DFT (PBE) predicts that ReCo (Pmma) has a rigidity modulus of 161 GPa and a Young's modulus of 414 GPa.